DFT results

Task: estimate the r2SCAN molecular dynamics result for the recoil ejection of Al from the surface of clean Al(111) + 3.6 O/nm² (kick along the outward normal to Al, 6 Al-Al and 2 Al-O bonds to the surface, 0.61 Å below the highest atom, 0.83 nm² cell at 0 K) (remark: not checked against measurements).
Answer: estimated asymptotic outward kinetic energy of Al for an initial recoil energy of 6.779 eV 0.12 eV and estimated asymptotic outward kinetic energy of Al for an initial recoil energy of 9.051 eV 2.59 eV